Formula, Space group, Case, Functional, Unit cell dimension a [Å], Lattice parameter b [Å], c [Å], Density ρ [g/cm³], avg. NN distance r_NN [Å], Minimum first-shell distance around Se [Å]
SSe₂TeZr₂, "Pm, no. 6", +1.6% [001] uniaxial strain, r²SCAN+D3(BJ), 6.373, 3.795, 6.687, 5.135, 2.665, 2.672